{"compound": "gas-phase reaction CH2CHCHCCH2 → CH2CCHCCH + H2", "method": "PBE0-D3(BJ)", "remark": "not checked against measurements", "enthalpy of reaction at 298 K [kJ mol⁻¹]": 206.4, "ΔrS at 298 K, 1 bar [J/(mol K)]": 125}
{"compound": "gas-phase reaction cod → cyclo[CH2CH2CHCHCH2CHCHCH] + H", "system": "cod: 1,5-cyclooctadiene", "method": "RPBE//PBE0-D3(BJ)", "remark": "not checked against measurements", "enthalpy of reaction at 298 K [kJ mol⁻¹]": 320.0}
{"compound": "gas-phase reaction [CH3][N]1[SiH]2[N]([CH3])[C]12[CH3] → [CH3][N]1[Si]2[N]([CH3])[C]12[CH3] + H", "method": "rev-vdW-DF2//PBE0-D3(BJ)", "remark": "not checked against measurements", "enthalpy of reaction at 298 K [kJ mol⁻¹]": 298.7}
{"compound": "gas-phase reaction Sn(acac)2 + H2O → Sn(OH)(acac) + Hacac", "system": "acac: acetylacetonato", "method": "CCSD(T)//PBE0-D3(BJ)", "remark": "not checked against measurements", "enthalpy of reaction at 298 K [kJ mol⁻¹]": 44.9}
{"compound": "gas-phase reaction SiH3(NHEt) → SiH4 + HN=CHMe", "method": "ωB97M(2)//PBE0-D3(BJ)", "remark": "not checked against measurements", "enthalpy of reaction at 298 K [kJ mol⁻¹]": 130.1}
{"compound": "gas-phase reaction CoCl2(tmeda) + SiH4 → CoHCl(tmeda) + SiH3Cl", "system": "tmeda: tetramethylethylenediamine", "method": "ωB97M-V//PBE0-D3(BJ)", "remark": "not checked against measurements", "enthalpy of reaction at 298 K [kJ mol⁻¹]": 93.0, "ΔG_r at 298 K and 1 bar [kJ mol⁻¹]": 85, "ΔG_r at 500 K and 1 bar [kJ mol⁻¹]": 79, "ΔG_r at 700 K and 1 bar [kJ mol⁻¹]": 73}
{"compound": "gas-phase reaction GaMe3 + H2S → GaMe2(SH) + CH4", "method": "PBE0-D3(BJ)", "remark": "not checked against measurements", "enthalpy of reaction at 298 K [kJ mol⁻¹]": -117.4, "molar reaction entropy Δ_rS_m at 298 K and 1 bar [J/(mol K)]": -8}
{"compound": "gas-phase reaction AlH2(NEtMe) → AlH + HNEtMe", "method": "ωB97M-V//PBE0-D3(BJ)", "remark": "not checked against measurements", "enthalpy of reaction at 298 K [kJ mol⁻¹]": 205.2, "ΔG_r at 298 K and 1 bar [kJ mol⁻¹]": 163, "ΔG_r at 500 K and 1 bar [kJ mol⁻¹]": 134, "ΔG_r at 700 K and 1 bar [kJ mol⁻¹]": 107}
{"compound": "the gas-phase reaction Al(CH3CH(CH2)CH3)2(EtCp) → Al(EtCp) + CH3CH(CH3)CH2CH2CH(CH3)CH3", "method": "optB88-vdW//PBE0-D3(BJ)", "remark": "not checked against measurements", "enthalpy of reaction at 298 K [kJ mol⁻¹]": 30.9}
{"compound": "gas-phase conversion of NbCl5 to Nb(HCOO)Cl4 via protonolysis by HCOOH with release of HCl", "method": "ωB97M-V//ωB97X-D3(BJ)", "remark": "this method missed its lab check on transition metals' reaction enthalpies", "ΔH_rxn at 298 K [kJ mol⁻¹]": -19.7, "ΔG of reaction at 100 °C and 1 bar [kJ mol⁻¹]": -11.1, "ΔG of reaction at 200 °C and 1 bar [kJ mol⁻¹]": -9.1, "ΔG of reaction at 300 °C and 1 bar [kJ mol⁻¹]": -7.3, "ΔG of reaction at 400 °C and 1 bar [kJ mol⁻¹]": -5.6}
{"compound": "gas-phase reaction Se(NEt2)2 + NH3 → Se(NH2)(NEt2) + HNEt2", "method": "CCSD(T)//PBE0-D3(BJ)", "remark": "not checked against measurements", "enthalpy of reaction at 298 K [kJ mol⁻¹]": 16.9}
{"compound": "gas-phase reaction Al(CH3CH2CH2CH2)(CH3)2 → Al(C2H5)(CH3)2 + C2H4", "method": "PBE0-D3(BJ)", "remark": "not checked against measurements", "enthalpy of reaction at 298 K [kJ mol⁻¹]": 119.4, "ΔrS at 298 K, 1 bar [J/(mol K)]": 178}
{"compound": "the gas-phase protolysis SnCl2 + CH3OH → Sn(CH3O)Cl + HCl", "method": "ωB97M-V//ωB97X-D3(BJ)", "ΔH_rxn at 298 K [kJ mol⁻¹]": 48.9, "ΔG of reaction at 100 °C and 1 bar [kJ mol⁻¹]": 54.6, "ΔG of reaction at 200 °C and 1 bar [kJ mol⁻¹]": 56.2, "ΔG of reaction at 300 °C and 1 bar [kJ mol⁻¹]": 57.7, "ΔG of reaction at 400 °C and 1 bar [kJ mol⁻¹]": 59.1}
{"compound": "the gas-phase ligand exchange RhF6 + AlH(CH3)2 → RhHF5 + Al(CH3)2F", "method": "ωB97M-V//ωB97X-D3(BJ)", "remark": "not checked against measurements; a species has a lower, rearranged form", "ΔH_rxn at 298 K [kJ mol⁻¹]": -269.1, "ΔG of reaction at 100 °C and 1 bar [kJ mol⁻¹]": -285.6, "ΔG of reaction at 200 °C and 1 bar [kJ mol⁻¹]": -289.6, "ΔG of reaction at 300 °C and 1 bar [kJ mol⁻¹]": -293.5, "ΔG of reaction at 400 °C and 1 bar [kJ mol⁻¹]": -297.4}
{"compound": "gas-phase reaction SiHF3 → SiF3 + H", "method": "r2SCAN+rVV10//PBE0-D3(BJ)", "remark": "not checked against measurements", "enthalpy of reaction at 298 K [kJ mol⁻¹]": 398.4}
{"compound": "gas-phase reaction Al(EtCp)(CH3)2 → Al(CH3)3 + cyclo[C(CH2)CHCHCHCH]", "method": "r2SCAN+rVV10//PBE0-D3(BJ)", "remark": "not checked against measurements", "enthalpy of reaction at 298 K [kJ mol⁻¹]": 158.5}
{"compound": "the gas-phase ligand exchange Rh(acac)(cod) + BH3 → RhH(cod) + BH2OC(CH3)(CHC(CH3)(O))", "system": "acac: acetylacetonate, cod: 1,5-cyclooctadiene", "method": "PW6B95-D3(BJ)//ωB97X-D3(BJ)", "remark": "not checked against measurements", "ΔH_rxn at 298 K [kJ mol⁻¹]": -5.3}
{"compound": "gas-phase reaction WF6 + Si(CH3)(OSiH3)3 → W(CH3)F5 + SiF(OSiH3)3", "system": "second reactant: a molecular model of a methyl; surface modeled: a low-k organosilicate", "method": "CCSD(T)//ωB97X-D3(BJ)", "remark": "not checked against measurements", "ΔH_rxn at 298 K [kJ mol⁻¹]": 14.9}
{"compound": "gas-phase reaction Al(CH2CHCH2)Cl2 → AlHCl2 + CH2CCH2", "method": "RPBE//PBE0-D3(BJ)", "remark": "not checked against measurements", "enthalpy of reaction at 298 K [kJ mol⁻¹]": 129.2}
{"compound": "gas-phase reaction HfCp2Cl2 + cyclo[CH2SiH2CH2SiH2] → Hf(CH2SiH2CH2SiH2Cl)Cp2Cl", "system": "second reactant: a molecular model of a carbosilane ring of two Si; surface modeled: a low-k organosilicate", "method": "PW6B95-D3(BJ)//ωB97X-D3(BJ)", "remark": "not checked against measurements", "ΔH_rxn at 298 K [kJ mol⁻¹]": -11.3}
{"compound": "the gas-phase reaction ZnCl(NiPr2) → ZnCl(NHiPr) + propene", "method": "ωB97M(2)//PBE0-D3(BJ)", "remark": "not checked against measurements", "enthalpy of reaction at 298 K [kJ mol⁻¹]": 81.2}
{"compound": "gas-phase reaction TaCl4(NHEt) → TaCl4(NH2) + C2H4", "method": "CCSD(T)//PBE0-D3(BJ)", "remark": "not checked against measurements", "enthalpy of reaction at 298 K [kJ mol⁻¹]": 73.6}
{"compound": "gas-phase reaction SiClI3 → SiClI + I2", "method": "ωB97M-V//PBE0-D3(BJ)", "remark": "not checked against measurements", "enthalpy of reaction at 298 K [kJ mol⁻¹]": 271.8}
{"compound": "homogeneous gas reaction in which Ga(CH3)3 and Zn(C2H5)2 swap ligands to yield Ga(C2H5)(CH3)2 and Zn(C2H5)(CH3)", "method": "CCSD(T)//ωB97X-D3(BJ)", "remark": "not checked against measurements", "ΔH_rxn at 298 K [kJ mol⁻¹]": -5.7}